## orthorhombic Cr2Ru5Rh5 [Pmmm, #47]
rVV10 results
remark: doubtful: it includes the strain energy of another functional's geometry
formation energy: 0.07 eV atom⁻¹

## SnS2, ultrathin sheet, -2.4% in-plane biaxial strain
PET-OMAD-S (machine-learned potential) results
remark: without LO-TO splitting
maximum zone-center phonon frequency (no LO-TO splitting): 368 cm^-1

## tetragonal TlInAl2Po4 [I422, #97]
DFT-PBEsol results
volume per atom: 31.1 Å³ per atom

## trigonal MgCdBe2Se4 [P3m1, #156]
r2SCANh results
calculated lowest direct band-gap energy E_dir: 2.665 eV

## monoclinic Ga6As3P2Sb [Cm, #8], +3% strain along [001], no Poisson relaxation
GFN1-xTB (tight binding) results
E(ε) − E(0): 8.293 meV atom⁻¹
uniaxial tensile stress (negative in compression): 3.311 GPa

## tetragonal HfCrN [P4/nmm, #129]
DFT-HSE06 results
volume per atom: 11.7 Å³ per atom

## monoclinic AgZnBi [C2/m, #12], (010) in-plane biaxial strain of +2.4%
DFT-HSE06 results
calculated band gap: 0.00 eV

## tetragonal GaFe [P4/mmm, #123], with the lattice vectors of PtFe
DFT-r2SCAN results
electronic DOS in a window of about ±0.4 eV centered on the Fermi energy: 0.771 states/eV per atom
largest atomic spin magnetic moment: 2.397 μB

## tetragonal MgTe [P42/mnm, #136]
TASK results
calculated lowest direct band-gap energy E_dir: 4.791 eV
measured: MgTe (zincblende, F-43m): band gap = 3.4 eV (direct, low temperature)

## trigonal RbMgBiCl6 [P312, #149], external pressure of 1.5 GPa
DFT-PBEsol results
volume per atom: 28.8 Å³ per atom

## rhombohedral Ta2Mn3Co [R-3m, #166]
DFT-r2SCAN results
remark: doubtful: a missing or small moment may come from starting with too little spin, or none
formation energy: 0.02 eV atom⁻¹

## C8H9NSe [P-1], +1.5% biaxial strain in the (001) plane
rVV10 results
electron effective mass m*: 1.31 m_e

## trigonal Pb6SSe4Te [P3m1, #156], (0001) in-plane biaxial strain of +2.4%
GFN1-xTB (tight binding) results
volume per atom: 26.5 Å³ per atom

## orthorhombic In4PAsSb2 [Aem2, #39]
r2SCANh results
calculated band gap: 0.49 eV

## cubic V6NiSn [Pm-3, #200]
SevenNet-l3i5 (machine-learned potential) results
volume per atom: 14.0 Å³ per atom

## AlSe2 [Pa-3]
HSE06+D3(BJ) results
remark: doubtful: it includes the strain energy of another functional's geometry
energy relative to the P1 phase: 120.4 meV atom⁻¹